Calculated properties

When SiHF3 adsorbed on Mo(111) is calculated with detailed balance with unit sticking on rev-vdW-DF2 (remark: this method missed its lab check on binding energies; some starts fell apart, so it may be short-lived), the log10 of the rate constant for desorption in s⁻¹ at 200 °C is 12.4, the log10 of the rate constant for desorption in s⁻¹ at 300 °C is 12.8 and the log10 of the rate constant for desorption in s⁻¹ at 400 °C is 13.0.